With HSE06, we obtain for Cu2MoWO7 (#2) (remark: doubtful: it includes the strain energy of another functional's geometry) a mixing enthalpy with respect to P-1 Cu2Mo2O7 and P-1 Cu2W2O7 of 1.016 meV per atom.